Calculated properties

transition-state theory on HSE06-D3(BJ)//r2SCAN+rVV10 run on amorphous SiO2 with 4.1×10¹⁴ OH/cm², reaction O-H* + HfCp(NMe2)3 → O-Hf(C5H5)(NMe2)2* + HNMe2 (HfCp(NMe2)3 = (cyclopentadienyl)tris(dimethylamido)hafnium), in-plane cell area 1.45 nm², pressure of the gas 10 Pa (remark: r2SCAN+rVV10 missed its lab check on sticking probabilities; one patch of a glass that a learned potential made; the slab has a lower form) finished: log10 of the net rate per site in s⁻¹, ignoring competing reactions (150 °C) = 4.1, log10 of the net rate per site in s⁻¹, ignoring competing reactions (250 °C) = 4.1, log10 of the net rate per site in s⁻¹, ignoring competing reactions (350 °C) = 4.0, log10 of the net rate per site in s⁻¹, ignoring competing reactions (450 °C) = 4.0